Simulation summary

According to vdW-DF, a neutral W vacancy in Nb6WZn (space group I4/mmm) (32-atom cell, from the pure elements) (remark: doubtful: it includes the strain energy of another functional's geometry) has a formation energy of 1.78 eV.
According to HISS, trigonal Cu2Pt3 (space group P-3m1) has a theoretical band gap of 0.00 eV.